Simulation summary

IrCl(CO)3* → IrCl(CO)2* + CO* step on a mixed Al/Ir-terminated IrAl(110) slab carrying 3.9 co-adsorbed C2H5 per nm², 1.02 nm² cell; r2SCAN+rVV10//rev-vdW-DF2 (remark: the same calculation in rev-vdW-DF2 missed its lab check on clean surfaces' barriers); barrier height from the adsorbed reactant to the transition state 0.41 eV; TS energy shift, covered minus clean surface, gas-referenced 0.28 eV
tantalum nitride (Fm-3m, #225), freestanding 1.1 nm (100) film, 5 atomic layers; r2SCAN meta-GGA; g(E_F), electronic density of states per atom at the Fermi level 0.498 states/(eV atom)
antiferrodistortive strontium titanate, Mo_Ti, charge +2; r2SCAN meta-GGA (remark: such values missed their lab check); initial-state O 1s core-level binding energy shift relative to the pristine crystal, averaged over 3 atoms at 1.9 Å from the defect center (lower value of 2 inequivalent site types at that distance) 0.62 eV; O 1s BE(defective) − BE(pristine), initial state only, 3-atom mean for the higher-valued of 2 kinds of site at 1.9 Å from the defect centre 0.68 eV; ΔE_B(O 1s) relative to the perfect crystal (initial state, mean of 2 atoms 4.3 Å from the defect centre) 0.09 eV
single Nb atom adsorbed on Ag(111); r2SCAN+rVV10 (remark: this method missed its lab check on barriers); ΔE_hop, easy direction 0.019 eV
beta-silicon nitride, Si_N-Ti_Si complex, charge 0, spin 1/2, on the N site with 3 Si at a mean 1.73 Å, about Cs symmetry, nucleus: N with 3 Si at 1.75 to 1.85 Å and 1 Ti at 2.35 Å, 2.35 Å from the atom with the most spin; HSE06 hybrid DFT; ¹⁴N principal hyperfine coupling constant (smallest in magnitude) -2.50 MHz; intermediate-magnitude principal value of the ¹⁴N hyperfine tensor -2.82 MHz; ¹⁴N HFC tensor principal value of greatest magnitude -3.58 MHz; part of the ¹⁴N hyperfine constant a_iso due to core-electron spin polarization 0.40 MHz
monoclinic zirconia (P21/c, #14), Ga_Zr-Ta_Zr complex, charge -1, spin 1/2, about C1 symmetry, nucleus: Zr with 7 O at 2.04 to 2.28 Å, 3.42 Å from the atom with the most spin; HSE06 hybrid DFT; integrated spin magnetization in the atom's Voronoi volume 0.007 electrons; s-orbital spin population in the atom's PAW sphere 0.003 electrons; atomic d spin population ρ_d (PAW sphere) 0.005 electrons
(101)-oriented alpha-cristobalite SiO2 with 4.9 Q3 Si-OH surface sites per nm², band of the torsion of OH bonded to Hf (the lower in wavenumber of 2 such; one mode per cell) at the reacting site after the step O-Hf(C5H5)(NMe2)(OH)* + H2O → O-Hf(C5H5)(OH)2* + HNMe2 (earlier: HfCp(NMe2)3 binds at O-H and loses NMe2 as HNMe2, then H2O replaces the grafted group's NMe2 with OH, releasing HNMe2), 1.6 nm² cell; r2SCAN+rVV10 (remark: not checked against measurements; the product may have lower forms; less sure, as it couples to atoms that were held); infrared band strength per cell for out-of-plane polarisation 50 km/mol
dissociation of adsorbed N2H4 into adsorbed NH2NH and H on CH2CHCH2-precovered Rh(211) (2.8 CH2CHCH2 per nm²), 1.07 nm² cell; r2SCAN+rVV10//rev-vdW-DF2 (remark: the same calculation in rev-vdW-DF2 missed its lab check on clean surfaces' barriers; the slab's lower magnetic state isn't used); barrier height from the adsorbed reactant to the transition state 0.78 eV; TS energy shift, covered minus clean surface, gas-referenced 0.47 eV
HZO (Pc, #7), C_O-Ta_Hf complex, polar orthorhombic phase, Hf and Zr in alternate (001) planes, charge -1, on the O site with 2 Hf at 2.12 to 2.24 Å and 2 Zr at 2.15 to 2.26 Å, atom: Hf with 6 O at 2.12 to 2.27 Å and 1 C at 2.22 Å, 2.2 Å from the defect; r2SCAN ΔSCF (remark: such values missed their lab check, which had only other elements; the frozen core may make Hf's shifts 10 to 20% too large); ΔBE(Hf 4f) vs. defect-free bulk -0.68 eV; initial-state Hf 4f binding-energy shift with respect to the pristine crystal -0.46 eV; screening contribution to the Hf 4f binding-energy shift with respect to the pristine crystal -0.22 eV
polar orthorhombic hafnium oxide (Pca21, #29), Al_Hf-Si_Hf complex, charge 0, spin 1/2, about C1 symmetry, nucleus: O with 1 Al at 1.89 Å and 2 Hf at 2.07 to 2.20 Å, 2.38 Å from the atom with the most spin; DD-PBE0 on HSE06 geometries (remark: a lower, rearranged state exists; the electron may be partly the host's own); ¹⁷O isotropic hyperfine coupling constant -31.3 MHz; electron–nuclear dipolar coupling constant T for ¹⁷O (A∥ = A_iso + 2T) -29.0 MHz; eQV_zz/h at the ¹⁷O nucleus -1.30 MHz; integrated spin magnetization in the atom's Voronoi volume 0.172 electrons
amorphous Ta2O5 with one added Ni atom, charge +2, Fermi level at mid-gap, mean over cells' lowest sites; PBEsol on r2SCAN geometries (remark: not checked against measurements; a learned potential made the glass); incorporation energy with respect to bulk Ni 0.53 eV; solution energy relative to a free nickel atom -4.93 eV
protonolysis reaction AlCl3(g) + PH3(g) → Al(PH2)Cl2(g) + HCl(g); ωB97X-D3(BJ); entropy of activation at 298 K with respect to the free reactants (singlet channel, 1 bar standard state) -139.5 J/(mol K); ΔE_ZPE (singlet TS minus separated reactants) -2.8 kJ/mol